{"formula": "a free film of brookite (Pbca) TiO2", "case": "with water at a chemical potential of -1.0 eV from a free molecule's energy at 0 K, from bulk and surface energies alone", "xc": "PBEsol on r2SCAN+rVV10 geometries", "remark": "the same calculation in r2SCAN+rVV10 missed its lab check; probably wrong, as the bulk phases come out in the wrong order; rough under about 2 nm", "thickness above which it is more stable than the rutile (P42/mnm) phase (at that phase's density) [nm]": 1.3}